When the reaction O-Co(C5H5)* + iPrOH → O-Co(OiPr)* + CpH (co-reactant's ligand exchange; following O-H* + CoCp2 → O-Co(C5H5)* + CpH; the grafted Co is bonded to one O and one OH of the surface) on α-cristobalite SiO2(101) with 4.9 single silanols per nm² (1.63 nm² cell) is calculated with RPBE//r2SCAN+rVV10 (remark: r2SCAN+rVV10 missed its lab check on barriers; a second program differs on some of this step's energies; the reference surface isn't in its lowest form; the reference surface relaxed to a lower form), the activation barrier (from the adsorbed state) is 1.43 eV, the transition-state energy (relative to the separated reactants) is 1.07 eV, the reverse barrier (from an intermediate) is 0.85 eV and the overall barrier (largest rise from any state to a later one, desorption included) is 1.43 eV.